Computed values

According to r2SCAN, CaAg5In7 (space group Imm2) has a perceptual lightness L* of 89, a CIELAB red-green coordinate a* of 1, a CIELAB b* of 1 and a colour coordinate C* (CIELAB) of 1.
At the r2SCAN level, tetragonal AgCu₂MnS₄ (space group I-42m) shows a perceptual lightness L* of 54, a CIELAB red-green coordinate a* of -10, a CIELAB b* of -11 and a colour coordinate C* (CIELAB) of 15.